- hydroxylated α-cristobalite SiO2(101) (single silanols, 4.9 OH/nm²), band of the antisymmetric deformation of CH3 bonded to C (4 modes per cell) at the reacting site after the step O-HfCl3* + iPrOH → O-HfCl2(OiPr)* + HCl (earlier: HfCl4 binds at O-H and loses Cl as HCl), 1.6 nm² cell: rev-vdW-DF2 (remark: such values missed their lab check in r2SCAN+rVV10; the product may have lower forms) intensity-weighted mean harmonic frequency 1434 1/cm
- dissociation of adsorbed N2H4 into adsorbed NH2NH and H on CH3-precovered Ru(0001) (5.9 CH3 per nm²), 1.02 nm² cell: harmonic transition-state theory on r²SCAN+rVV10//rev-vdW-DF2 (remark: the same calculation in rev-vdW-DF2 missed its lab check on clean surfaces' barriers; any barrier to entering the layer is left out) log10 γ (reaction probability per gas-phase collision with the surface, no blocking by the layer, 300 °C) 0.0
- wurtzite-type GaN with zinc substituted on 8.33% and silicon on 8.33% of the cation sites, (0001) film at 0% biaxial strain, one quasi-random Ga40Zn4Si4N48 cell, lowest unconstrained path found for polarization reversal in 48 formula units: r²SCAN (remark: not checked against measurements) energy barrier to polarisation reversal, ΔEb 102.8 meV per formula unit
- adsorbate-free monoclinic HfO2(-111), one impact of a neutral 25 eV F atom, incident along the normal, aimed at a point 0.1 Å from the highest Hf atom, on a line that passes 1.69 Å from O at the top and 0.10 Å from Hf 0.9 Å below the top, slab at 0 K: r²SCAN molecular dynamics (remark: the pseudopotentials make the closest collision's repulsion too high; the total energy wasn't well conserved; one trajectory, not a mean) kinetic energy of the retained atoms at the end of the 530 fs run 3.47 eV, ΔPE at the last time step (530 fs) 3.03 eV, energy transferred to the surrounding solid, modelled by damping, over the full 530 fs trajectory 4.55 eV
- GaN, interstitial Na, charge +1, no free-carrier scattering, 1e20 defects/cm³, 300 K, relaxation-time approximation: PBEsol (partly with r²SCAN force constants) + T-matrix and Boltzmann transport (remark: the same calculation in r2SCAN missed its lab check on dopants that give free carriers; the defect's scattering is probably a little low) frequency below which phonons contribute 50% of κL 2.1 THz, phonon MFP Λ at κ_cum/κL = 50% 950 nm
- bixbyite In2O3, Y on the In site, on the 24d site with 6 O neighbours at a mean 2.19 Å: DD-RSH-CAM (remark: a further charge may be stable) only stable charge state q 0.00 e
- reaction Ru(acac)3* → Ru(acac)2* + acac* on Al-terminated RuAl(100) precovered with 11.2 H per nm², 1.61 nm² cell, acac: acetylacetonate: rev-vdW-DF2 (remark: this method missed its lab check on clean surfaces' barriers; the clean surface's value is doubtful) ETS(covered) − ETS(clean), both relative to the gas phase -1.42 eV
- bare MgO(100), ordered monolayer of the phosphonic acid C4H11O3P (R-PO(OH)2 → RPO3H* + H*, R = butyl, H* on a surface anion), 3.25 molecules per nm², 2 per cell: rev-vdW-DF2 (remark: this kind of calculation missed its lab check; such tilts were far too large) average tail tilt angle from the surface normal 64.5 degrees
- GaAs, Be on the Ga site next to a vacancy on the As sublattice, charge +2, C3v symmetry: PBEsol at r²SCAN's lattice Be–As separation averaged over 3 neighbours of the defect's beryllium atom (64-site supercell, single-k-point sampling) 2.209 angstrom
- the reaction Rh(C2H4)2(acac)* → Rh(C2H4)(acac)* + C2H4* on Rh(111) precovered with 11.4 Al per nm², 1.57 nm² cell, acac: acetylacetonate: optB88-vdW//rev-vdW-DF2 (remark: the same calculation in rev-vdW-DF2 missed its lab check on clean surfaces' barriers; the layer has a lower arrangement that the search missed; the barrier may be far too high, as the path may not begin at the reactant's lowest pose; the surface itself rearranges; the search may have missed a lower arrangement of the layer; the clean surface's value is doubtful; it binds differently on the clean surface) ETS(covered) − ETS(clean), both relative to the gas phase -1.61 eV
- Ba,W co-doped antipolar orthorhombic Pbca ZrO2 with 6.25% Ba and 6.25% W on the cation sites, stress-free, one quasi-random Zr28Ba2W2O64 cell: r²SCAN (remark: not checked against measurements) ΔE vs. Pca2_1 -0.4 meV per formula unit
- clean C54 TiSi2(001) surface, surface Ti atom (bonded to 8 Si, and to O of the adsorbate; 0.1 Å above the adsorbate-free surface's top heavy atom) beside reacted SiMe3(OMe) (split into C3H9Si (on Si and Ti) and CH3O (on Ti)), coverage 0.64 per nm²: PBEsol ΔSCF on r²SCAN+rVV10 geometries (remark: its lab check passed, but had no case like this; the thin slab distorts; the surface is metastable, as it has a lower form; its calibration, in a metal, may not carry over; other products may be lower) binding energy of the Ti 2p3/2 photoemission line (zero at the Fermi level, calibrated using one measured line) 454.33 eV